[PBEsol ΔSCF on r2SCAN+rVV10 geometries] clean Si(100)-p(2×2) with buckled dimers, surface Si atom (bonded to 3 Si, and to Al of the adsorbate; 0.2 Å below the adsorbate-free surface's top heavy atom) beside intact adsorbed AlEt3, adsorbed at an areal density of 0.85/nm² (remark: its lab check passed, but had no case like this; at best metastable, as a reacted form is lower): Si 2p3/2 core-level binding energy (CLBE, from the surface's pre-adsorption vacuum level, aligned to one measured peak) = 104.00 eV, binding energy offset of the silicon 2p3/2 photoemission peak from the substrate's own peak = -0.35 eV